We ran r2SCAN on interstitial O at the asymmetric 86° grain boundary (8 -9 1 5)/(4 -3 -1 -15) in hcp Ru (site ranked 105 of 143 from the most stable by a learned potential, 0.97 solute atoms per nm²) and found that its minimum O-Ru distance is 1.91 angstrom, its Bader partial charge on the O solute is -0.97 e and its V$_{Voronoi}$(O solute) is 10.7 Å³.

We ran r2SCAN+rVV10//rev-vdW-DF2 on hexagonal titanium diboride (remark: not checked against measurements) and found that its formation energy per atom is -1.14 eV per atom. Experimentally, TiB2 (P6/mmm) has a formation enthalpy of -77.4 kcal/mol (298 K, oxygen bomb calorimetry).

When the gas-phase reaction SiH2Br2 + HF → SiHFBr2 + H2 is calculated with CCSD(T)//PBE0-D3(BJ), the ΔH_298K for the reaction is -125.8 kJ mol⁻¹.

We ran r2SCAN+rVV10 on 4H-SiC(0001), with one H on each top Si atom, after adsorbing 6.1 HF per nm² (periodic surface cell, 0.98 nm² in area) (remark: a rebuilt layer, which a real surface needn't reach; from a provisional projection; on the hexagonally stacked one of this polytype's two terraces) and found that its mean ICOHP of the intact C–Si back bonds before modification, for surface C bonded to 1 H of the added atoms is -7.08 eV and its mean ICOHP of the intact C–Si back bonds after modification, for surface C bonded to 1 added H is -7.19 eV.

We ran r2SCAN on interstitial Fe in zinc-blende BP [F-43m] and found that its Bader charge of the Fe atom in charge state +1 is 0.56 e and its Bader charge of the Fe atom in charge state 0 is 0.41 e.

We ran r2SCAN with HSE06 band edges on a palladium atom occupying a tin lattice site (Pd$_{\mathrm{Sn}}$) in rutile tin dioxide [P4$_{2}$/mnm] (Δμ$_{i}$ = 0 for all elements, relative to the elemental phases) (remark: not checked against measurements) and found that its formation energy for E$_{F}$ in the middle of the band gap is 4.55 eV and its most stable charge state with the Fermi level at midgap is 0.00 e.

We ran r2SCAN+rVV10 on Ta_Mo defect in a free-standing 2H-MoSe$_{2}$ monolayer (remark: depends on the cell's size; such values missed their lab check) and found that its donor level (0/+) above E$_{v}$ is -0.25 eV, its donor level (0/+) below E$_{c}$ is 1.82 eV and its ε(+1/0) vs. vacuum is -5.83 eV.

When the band of the Si-H stretch of SiH bonded to Ru and three Si (one mode per cell) at the reacting site after the step Si-H* + RuCp2 → Si-Ru(C5H5)* + CpH on Si(100)-(2×1), with one H on each dimer atom (1.2 nm² cell) is calculated with r2SCAN+rVV10 (remark: the product may have lower forms), the average length of the bonds undergoing the stretching vibration is 1.513 angstrom and the bond-projected interatomic force constant in Cartesian coordinates is 13.8 eV/Å².